First-principles data

compound & space group & experiment & functional & remark & result \\
\hline
cubic Ag(110) on top of monoclinic Bi$_2$In$_4$S$_9$(001), coincidence cell 3 & - & - & r2SCAN+rVV10 with HSE06 band edges & this method failed a lab check: a barrier's change between two metals on one substrate & Schottky barrier Φ$_n$ 0.857 eV; Schottky barrier Φ$_p$ 1.45 eV \\
chalcopyrite ZnSiAs2 & I-42d & band gap = 1.7 eV (chalcopyrite, 298 K) & DFT-HSE06 & - & calculated band-gap energy 1.75 eV \\